[G0W0@r²SCAN] BiAu3S3 in R3c, start: r²SCAN: smallest direct quasiparticle gap from G0W0 on top of r2SCAN = 2.08 eV, direct QP gap minus fundamental QP gap (G_0W_0 from r2SCAN) = 0.31 eV
[r²SCAN+rVV10] triclinic RbLiSb₂O₆ in P-1: computed minimum vertical gap between the valence and conduction bands = 3.61 eV
[PBE] cubic barium vanadium chloride (Ba₂VCl₆) in Fm-3m: ΔE_f = -2.1 eV atom⁻¹
[r²SCAN+rVV10] triclinic barium gallium tin telluride (BaGa₂SnTe₆) in P1: calculated density = 5.52 g/cm^3, E_compound − E_competing phases = 44 meV atom⁻¹, E_coh = 3.34 eV atom⁻¹
[r2SCAN] cubic calcium lanthanum nickel oxide (CaLa₃Ni₄O₁₂) in Im-3: magnetization M = 0.1 μ_B/atom
[r2SCAN] rhombohedral lithium vanadium fluoride (LiV₂F₆) in R3: ΔE_f = -3.2 eV atom⁻¹
[r²SCAN+rVV10 fit to orders, Monte Carlo] orthorhombic MgCrSiO₄ in Imma, transition: Néel: antiferromagnetic ordering temperature T_N by total-energy mapping = 170 K
[r2SCAN] BaSb2O4 in P-1: volume per atom = 18 Å³/atom
[r²SCAN+rVV10] spinel Cu₂GeO₄ in I4₁/amd: computed energy gap = 1.6 eV
[PBE0] tetragonal Fe₂O(PO₄) in I4₁md: ΔE_f = -2.1 eV atom⁻¹
[HSE06] tetragonal sodium nickel oxide (Na₂NiO₂) in I4/mmm: computed minimum vertical gap between the valence and conduction bands = 3.46 eV
[r²SCAN+rVV10] cubic strontium lead selenide (SrPb₃Se₄) in Pm-3m: volume per atom = 29 Å³/atom
[PBE] hexagonal titanium niobium sulfide (TiNb₃S₆) in P6₃22: volume per atom = 18 Å³/atom
[r2SCAN] tetragonal neptunium iridium silicide (NpIr₂Si₂) in I4/mmm: calculated density = 13.43 g/cm^3, E_compound − E_competing phases = -120 meV atom⁻¹, E_coh = 6.62 eV atom⁻¹, density of states at the Fermi level = 0.52 per eV per atom
[r2SCAN] monoclinic calcium gallium nitride (Ca₃Ga₂N₄) in C2/c: computed minimum vertical gap between the valence and conduction bands = 2.56 eV
[r2SCAN] monoclinic CsPH₂ in P2₁/m: magnetization M = 0.0 μ_B/atom
[r²SCAN+rVV10] K2TeSe in P3m1: ΔE_f = -1.0 eV atom⁻¹
[r2SCAN] rhombohedral dysprosium sulfide (Dy₂S₃) in R-3c: calculated density = 5.55 g/cm^3, E_compound − E_competing phases = 21 meV atom⁻¹ [lab value: Dy2S3 (phase not stated): density = 6.54 g/cm³]
[r2SCAN] CsCl-type LaHg in Pm-3m, spin-unpolarized: modulus of rigidity (G) = 13 GPa, modulus of elasticity in tension = 37 GPa
[r2SCAN] orthorhombic Fe-Ir compound Fe₂Ir in Cmcm: ΔE_f = -0.2 eV atom⁻¹
[r²SCAN+rVV10] orthorhombic thallium platinum selenide (Tl₂Pt₃Se₄) in Fmmm: ΔE_f = -0.4 eV atom⁻¹
[PBEsol+U+V (U and V by linear response)] rhombohedral BaFe(SO₄)₂ in R-3: DFT+U+V bandgap E_g (PBEsol functional) = 5.51 eV
[HSE06, on r²SCAN's cells] orthorhombic strontium gallium sulfide (SrGa₂S₄) in Fddd: volume deformation potential a_V of the HSE06 gap = 0.42 eV, pressure derivative of the energy gap calculated with HSE06 = -10 meV per GPa
[r2SCAN] SrLaNi4Pt6 in P6/mmm: calculated density = 13.39 g/cm^3, E_compound − E_competing phases = 14 meV atom⁻¹, E_coh = 5.48 eV atom⁻¹, density of states at the Fermi level = 0.67 per eV per atom